Simulation summary

When the (100) surface of YCu4Al8 in I4/mmm (another cut) is calculated with DFT (r2SCAN), the surface energy is 1.2 J/m².

We ran r2SCAN+rVV10 on Ba$_{3}$AuO$_{4}$(101) in Pmma (remark: may be polar) and found that its surface energy is 0.9 J/m².

We ran r2SCAN+rVV10 on the (102) surface of Ta2Ir2GaSb in I-42d and found that its surface energy is 2.6 J/m².

We ran r2SCAN+rVV10 on VTc$_{2}$As(311) in Fm$\bar{3}$m and found that its surface energy is 2.5 J/m².

We ran DFT (r2SCAN) on the (011) surface of Cu2GeSeS2 in Imm2 and found that its surface energy is 0.4 J/m².

When Fe$_{2}$Co(11$\bar{2}$1) in P$\bar{3}$m1 is calculated with DFT (r2SCAN), the surface energy is 2.9 J/m².

When the (010) surface of CoOs2Au2Al4 in Cmcm (no spin) is calculated with DFT (r2SCAN), the surface energy is 1.1 J/m².

We ran r2SCAN+rVV10 on the (10-2) surface of ZnNb5S12 in P2/c and found that its surface energy is 0.4 J/m².

We ran DFT (r2SCAN) on ScWCN(10$\bar{1}$3) in P6$_{3}$mc and found that its surface energy is 2.7 J/m².

We ran DFT (r2SCAN) on Nb$_{2}$Co$_{2}$AlSb(201) in P$\bar{4}$m2 (nonmagnetic calculation) (remark: may be polar) and found that its surface energy is 2.3 J/m².

We ran DFT (r2SCAN) on the (021) surface of Ba4V2O8Te in Cc and found that its surface energy is 0.5 J/m².

We ran DFT (r2SCAN) on the (01-13) surface of NaTa2N3 in P-3m1 and found that its surface energy is 1.1 J/m².

When the (40-1) surface of NiNbO4 in C2/m is calculated with DFT (r2SCAN), the surface energy is 0.7 J/m².

When Sc$_{4}$Nb$_{4}$F$_{27}$(210) in P$\bar{1}$ is calculated with DFT (r2SCAN), the surface energy is 0.5 J/m².

We ran r2SCAN+rVV10 on the (011) surface of YCdScTe4 in Imma and found that its surface energy is 0.6 J/m².

When the (110) surface of chalcopyrite MgSiN2 in I-42d is calculated with DFT (r2SCAN), the surface energy is 2.3 J/m².

We ran DFT (r2SCAN) on SrCaMgTeO$_{6}$(11$\bar{2}$) in Pc and found that its surface energy is 1.4 J/m².

We ran r2SCAN+U on Ca$_{7}$Mn$_{8}$Si$_{17}$O$_{48}$(110) in P1 and found that its surface energy is 0.8 J/m².

We ran DFT (r2SCAN) on NiGaGe(11$\bar{2}$0) in R$\bar{3}$m (nonmagnetic calculation) and found that its surface energy is 1.2 J/m².

When monoclinic BaBiO$_{3}$(31$\bar{1}$) in C2/m is calculated with DFT (r2SCAN) (remark: perhaps lowered by a distortion), the surface energy is 0.6 J/m².

We ran DFT (r2SCAN) on the (01-12) surface of NaZr2N3 in P-3m1 and found that its surface energy is 1.2 J/m².

We ran DFT (r2SCAN) on the (331) surface of Re7Os in Fm-3m and found that its surface energy is 3.2 J/m².

When Sc$_{3}$ReC$_{4}$(001) in Immm is calculated with DFT (r2SCAN), the surface energy is 1.9 J/m².

When the (20-1) face of PbNd3Sb4Se4S8 in P1, No. 1 is calculated with r2SCAN+rVV10, the surface energy is 0.5 J/m².